Q: What does RPBE//rev-vdW-DF2 give for atomic O adsorbed on Rh(211) precovered with 16.9 O per nm² (1.07 nm² cell) (remark: the same calculation in rev-vdW-DF2 missed its lab check on clean surfaces; the surface itself rearranges; an adsorbed state may be short-lived; the layer has a lower arrangement that the search missed; may include a further rebuilding of the surface; the layer is metastable)?
A: The E_form using H2O gas and H2 gas as references is 2.01 eV and the ΔΔE_ads vs. clean surface (positive = weaker binding) is 1.64 eV.

Q: What does r²SCAN+rVV10//rev-vdW-DF2 give for NH2 adsorbed on Mo(110) precovered with 8.0 O per nm² (1.12 nm² cell) (remark: the same calculation in rev-vdW-DF2 missed its lab check on clean surfaces)?
A: The E_form using NH3 gas and H2 gas as references is -1.11 eV and the ΔΔE_ads vs. clean surface (positive = weaker binding) is 0.19 eV.

Task: estimate the HISS result for oxygen vacancy near the a-SiO2/a-InGaZnO4 interface (model 2) (0.5 Å into the amorphous InGaZnO4 from interface 1, at a site bonded to 1 In + 1 Si + 1 Zn, Fermi level at the VBM of amorphous InGaZnO4, against O2 molecules) (remark: one site in one model; includes a wider rearrangement of the stack; not converged with the cell's size; not checked against measurements).
Answer: ΔH_f (q = +1) 1.94 eV and ΔH_f (q = 0) 5.04 eV

Task: estimate the RPBE//rev-vdW-DF2 result for COOH adsorbate on Al3Ti(110), Al-terminated (remark: the same calculation in rev-vdW-DF2 missed its lab check).
Answer: formation energy taking H2O(g), CH4(g) and H2(g) as reference states 2.04 eV

Q: What does HSE06 hybrid DFT give for a substitutional H on an O site in amorphous indium zinc oxide (In/Zn = 1/5) (mean over 7 sites with 4 Zn around the site, Fermi level at the conduction band minimum, against ½O2 and ½H2) (remark: a learned potential made the glass; not checked against measurements; some of its traps are shallow in r2SCAN, and may ionise in a larger cell)?
A: The charged-state formation energy (q = -1) is 4.73 eV.

Task: estimate the RPBE//rev-vdW-DF2 result for atomic Al adsorbate/W(110) system (remark: the same calculation in rev-vdW-DF2 missed its lab check).
Answer: formation energy relative to Al(s) -0.45 eV

Q: What does optB88-vdW//rev-vdW-DF2 give for Co/Si-terminated CoSi(100) with adsorbed PF (remark: the same calculation in rev-vdW-DF2 missed its lab check)?
A: The formation energy taking HF(g), PH3(g) and H2(g) as reference states is -1.13 eV.

Task: estimate the rev-vdW-DF2 result for NH2 adsorbed on Ru(0001) precovered with 2.9 tmm per nm² (1.02 nm² cell, tmm: trimethylenemethane) (remark: this method missed its lab check on clean surfaces).
Answer: E_form using NH3 gas and H2 gas as references -0.25 eV and ΔΔE_ads vs. clean surface (positive = weaker binding) 0.50 eV

Q: What does HSE06 hybrid DFT give for O_i defect in amorphous In-Zn oxide, cation ratio In:Zn = 1:1 (at a site where it rests at charge 0 as a peroxide ion, with O bonded to Zn at 1.97 Å, In at 2.33 Å, In at 2.40 Å, and O bonded to In at 2.17 Å, Zn at 2.35 Å, In at 2.38 Å, Fermi level at the conduction band minimum, against ½O2) (remark: a learned potential made the glass; not checked against measurements, and a related check on crystals missed; a single hole may be bound too weakly; one site in one model)?
A: The charged-state formation energy (q = -1) is 0.74 eV.

Task: estimate the HISS result for O vacancy near the amorphous Al2O3/amorphous InGaZn4O7 interface (0.2 Å into the amorphous InGaZn4O7 from interface 2, at a site bonded to 1 Al + 1 In + 1 Zn, Fermi level at the VBM of amorphous InGaZn4O7, against O2 molecules) (remark: one site in one model; a lower structure may be missing; not checked against measurements).
Answer: ΔH_f (q = +2) -1.83 eV

Task: estimate the optB88-vdW//rev-vdW-DF2 result for CH2CHCH adsorbate on Mo5Si3(110), Si-terminated (remark: the same calculation in rev-vdW-DF2 missed its lab check).
Answer: E_form using CH4 gas and H2 gas as references 2.54 eV

Task: estimate the rev-vdW-DF2 result for Ru(tmm)(CO) adsorbed on Ru/Si-terminated CsCl-type RuSi(110) (tmm: trimethylenemethane) (remark: this method missed its lab check).
Answer: ΔE_f [Ru(s), CH4(g), H2O(g), H2(g) reference] 5.13 eV

Q: What does r²SCAN+rVV10//rev-vdW-DF2 give for Al(CH3CH(CH2)CH3) adsorbed on Al/Rh-terminated RhAl(110) (remark: the same calculation in rev-vdW-DF2 missed its lab check)?
A: The ΔE_f (vs. Al(s), CH4(g), H2(g)) is 1.05 eV.

Task: estimate the r2SCAN meta-GGA result for a single Si vacancy in the near-interface region of Si4O5N2 on (001)-oriented Si (5.0 Å into the Si from interface 2, at a site bonded to 4 Si, Fermi level at the VBM of Si, against Si) (remark: one site in one model; not checked against measurements).
Answer: ΔH_f (q = +2) 3.25 eV and ΔH_f (q = +1) 2.97 eV

Task: estimate the r2SCAN meta-GGA result for an interstitial O2 molecule in a-InGaO with In:Ga = 1:2 (at a site beside a void where it rests at charge 0 as a triplet O2 molecule, with O bonded to no metal, and O bonded to no metal, Fermi level at the conduction band minimum, against O2 gas) (remark: a learned potential made the glass; not checked against measurements, and a related check on crystals missed; without dispersion; one site in one model).
Answer: charged-state formation energy (q = 0) 1.42 eV, charged-state formation energy (q = -1) 0.22 eV and charged-state formation energy (q = -2) -0.31 eV

Task: estimate the DD-PBE0 result for interstitial H in amorphous In-Ga-Zn oxide (In:Ga:Zn = 3:2:1) (mean over sites, Fermi level at the conduction band minimum, against ½H2) (remark: a learned potential made the glass; not checked against measurements; some of its traps are shallow in r2SCAN, and may ionise in a larger cell).
Answer: charged-state formation energy (q = -1) 0.39 eV